Computed values

## SbTe2 in C2/m
r2SCAN+rVV10 results
formation energy per atom: -0.07 eV/atom

## HfV2C2 in R-3m, (01-15) surface
r2SCAN meta-GGA results
work function Φ: 4.12 eV